Task: estimate the rev-vdW-DF2 result for Nb(CH2)(CH3)(ads) on NbSi2(10-12) with Si termination.
Answer: shortest bond from adsorbate Nb to surface Si 2.52 Å, shortest bond from adsorbate Nb to surface Nb 3.14 Å, shortest bond from adsorbate C to surface Si 1.89 Å, shortest bond from adsorbate C to surface Nb 2.42 Å, longest Nb-C bond length within the adsorbate 2.36 Å and Nb-H bond length within the adsorbate 2.23 Å